First-principles data

the reaction cyclo[CH2CH2CHCHCH]* → CpH* + H* on Al-terminated Al3Ta(110) / r²SCAN+rVV10//rev-vdW-DF2 (remark: the same calculation in rev-vdW-DF2 missed its lab check) / energy barrier for the surface reaction from the adsorbed initial state: 1.33 eV
the reaction CH2N* → CH2* + N* on Al/Co-terminated CoAl(110) / optB88-vdW//rev-vdW-DF2 (remark: the same calculation in rev-vdW-DF2 missed its lab check) / energy barrier for the surface reaction from the adsorbed initial state: 1.85 eV
the reaction MoO(N(CH3)2)* → MoO* + N(CH3)2* on Mo(111) / r²SCAN+rVV10//rev-vdW-DF2 (remark: the same calculation in rev-vdW-DF2 missed its lab check) / energy barrier for the surface reaction from the adsorbed initial state: 0.75 eV
scission of surface-bound CH3C(O)NC into surface-bound CH3CO and CN on Ru(0001) / rev-vdW-DF2 (remark: this method missed its lab check) / energy barrier for the surface reaction from the adsorbed initial state: 0.93 eV
reaction NbCp2* → Nb(cyclo[CCHCHCHCH])(Cp)* + H* on Si-terminated NbSi2(10-12) / r²SCAN+rVV10//rev-vdW-DF2 (remark: the same calculation in rev-vdW-DF2 missed its lab check) / energy barrier for the surface reaction from the adsorbed initial state: 0.42 eV
the reaction AlF2* → AlF* + F* on Rh(111) / r²SCAN+rVV10//rev-vdW-DF2 (remark: the same calculation in rev-vdW-DF2 missed its lab check; the slab's lower magnetic state isn't used) / energy barrier for the surface reaction from the adsorbed initial state: 1.25 eV
CH3C* dissociation into CH3* and C* on Co(0001) / r²SCAN+rVV10//rev-vdW-DF2 (remark: the same calculation in rev-vdW-DF2 missed its lab check) / energy barrier for the surface reaction from the adsorbed initial state: 1.93 eV
Ta(NH3)Cl5* → TaCl5* + NH3* on the N-terminated ε-TaN(10-11) surface / optB88-vdW//rev-vdW-DF2 (remark: the same calculation in rev-vdW-DF2 missed its lab check; the barrier may be far too high, as the path may not begin at the reactant's lowest pose; only an estimate, as no saddle converged) / energy barrier for the surface reaction from the adsorbed initial state: 0.47 eV
dissociation of adsorbed BH3 into adsorbed BH2 and H on Ir(111) / rev-vdW-DF2 (remark: this method missed its lab check; the saddle is mainly another motion than the bond's breaking; further bonds break past the saddle) / energy barrier for the surface reaction from the adsorbed initial state: 0.01 eV / transition-state energy relative to the gas-phase reactant: -2.77 eV
decomposition of chemisorbed or physisorbed CH2CNHCH2 to surface-bound CH2CNHCH and H on Co/Si-terminated CoSi(100) / RPBE//rev-vdW-DF2 / energy barrier for the surface reaction from the adsorbed initial state: 0.53 eV
reaction Cu(hfac)2* → Cu(CF3C(O)CC(CF3)O)(hfac)* + H* on Cu(111), hfac: hexafluoroacetylacetonate / optB88-vdW//rev-vdW-DF2 (remark: the same calculation in rev-vdW-DF2 missed its lab check; the barrier may be too low, as DFT didn't follow the whole path) / energy barrier for the surface reaction from the adsorbed initial state: 1.32 eV / transition-state energy relative to the gas-phase reactant: -0.72 eV
the reaction W(OH)Cl4* → WCl4* + OH* on Si-terminated tetragonal WSi2(112) / r²SCAN+rVV10//rev-vdW-DF2 (remark: the same calculation in rev-vdW-DF2 missed its lab check; the surface itself rearranges; a reactant or product has no intact minimum) / energy barrier for the surface reaction from the adsorbed initial state: 0.48 eV
the reaction Ti(N(CH3)2)(NH)* → Ti(NH)* + N(CH3)2* on N/Ti-terminated TiN(100) / r²SCAN+rVV10//rev-vdW-DF2 (remark: the same calculation in rev-vdW-DF2 missed its lab check; an earlier saddle may be higher) / energy barrier for the surface reaction from the adsorbed initial state: 1.79 eV
reaction chain-C6* → 2 CCC* on Ni-terminated δ-Ni2Si(100) (axes b < a < c), chain-C6: a chain of bare carbon atoms / optB88-vdW//rev-vdW-DF2 (remark: the same calculation in rev-vdW-DF2 missed its lab check; the surface itself rearranges; a much lower path may exist) / energy barrier for the surface reaction from the adsorbed initial state: 2.10 eV
dissociation step Mo(NH)(OH)Cl2(ad) → Mo(NH)Cl2(ad) + OH(ad) on β-Mo2N(001) with mixed Mo/N termination / optB88-vdW//rev-vdW-DF2 (remark: the same calculation in rev-vdW-DF2 missed its lab check; the program warned about an electronic state) / energy barrier for the surface reaction from the adsorbed initial state: 1.15 eV
reaction Rh(CO)* → Rh* + CO* on Si-terminated MnP-type RhSi(011) (axes b < a < c) / rev-vdW-DF2 (remark: this method missed its lab check) / energy barrier for the surface reaction from the adsorbed initial state: 1.24 eV
the reaction SiBrCl* → SiBr* + Cl* on Si-terminated C49-TiSi2(021) (axes a < c < b) / RPBE//rev-vdW-DF2 / energy barrier for the surface reaction from the adsorbed initial state: 0.65 eV
reaction CNH* → NH* + C* on Si-terminated hexagonal MoSi2(10-11) / r²SCAN+rVV10//rev-vdW-DF2 (remark: the same calculation in rev-vdW-DF2 missed its lab check) / energy barrier for the surface reaction from the adsorbed initial state: 1.54 eV
decomposition of chemisorbed or physisorbed Al(CH3)3Cl to surface-bound Al(CH3)3 and Cl on Al/Ni-terminated NiAl(110) / RPBE//rev-vdW-DF2 (remark: only an estimate, as no saddle converged) / energy barrier for the surface reaction from the adsorbed initial state: 0.20 eV
the reaction C2H2* → 2 CH* on Si-terminated NiSi2(111) / optB88-vdW//rev-vdW-DF2 (remark: the same calculation in rev-vdW-DF2 missed its lab check; a much lower path may exist) / energy barrier for the surface reaction from the adsorbed initial state: 2.05 eV / transition-state energy relative to the gas-phase reactant: 0.19 eV
the reaction SiHF3* → SiF3* + H* on Ni/Si-terminated NiSi(111) / RPBE//rev-vdW-DF2 / energy barrier for the surface reaction from the adsorbed initial state: 0.57 eV / transition-state energy relative to the gas-phase reactant: 0.66 eV
the reaction CH2CCHCCH2* → CH2CCHCCH* + H* on Al/Rh-terminated RhAl(110) / rev-vdW-DF2 (remark: this method missed its lab check; the barrier may be far too high, as the path may not begin at the reactant's lowest pose) / energy barrier for the surface reaction from the adsorbed initial state: 0.86 eV
AlH2(N(CH3)2)* → AlH(N(CH3)2)* + H* on Al-terminated RuAl(100) / rev-vdW-DF2 (remark: this method missed its lab check) / energy barrier for the surface reaction from the adsorbed initial state: 0.88 eV / transition-state energy relative to the gas-phase reactant: -1.83 eV
the reaction Cu(P(CH3)3)(Cp)* → Cu(cyclo[CCHCHCHCH])(P(CH3)3)* + H* on Al-terminated θ-CuAl2(001) / optB88-vdW//rev-vdW-DF2 (remark: the same calculation in rev-vdW-DF2 missed its lab check) / energy barrier for the surface reaction from the adsorbed initial state: 1.09 eV / transition-state energy relative to the gas-phase reactant: -0.85 eV